BSE on r²SCAN predicts that Ga₂O₂NCl₅ (P1̄, triclinic) (element: N) has an E_CBM − E_peak for the first N K-edge XANES peak (BSE) of 5.1 eV and a N K-edge linear dichroism of 23.86 Mb.
BSE on r²SCAN gives NOF3 (R3m) (element: N) an E_CBM − E_peak for the first N K-edge XANES peak (BSE) of 6.8 eV and a N K-edge linear dichroism of 26.06 Mb.
BSE on r²SCAN predicts that (NH₄)₂SiF₆ (I4/m, tetragonal) (element: N) has an E_CBM − E_peak for the first N K-edge XANES peak (BSE) of 2.4 eV and a N K-edge linear dichroism of 2.65 Mb.
BSE on r²SCAN gives Al9O12(NO2)F2 (P-1) (element: N) an E_CBM − E_peak for the first N K-edge XANES peak (BSE) of 7.8 eV and a N K-edge linear dichroism of 22.47 Mb.
BSE on r²SCAN gives LiBe3NOF8 (R3) (element: N) an E_CBM − E_peak for the first N K-edge XANES peak (BSE) of 9.7 eV and a N K-edge linear dichroism of 11.12 Mb.